First-principles data

DFT-r2SCAN predicts that W-site vanadium (site 2 of 2) in Ta2W3C5 (Cm) (1 in 9) has a density of states within about 0.4 eV of the Fermi level of 0.537 states/eV per atom.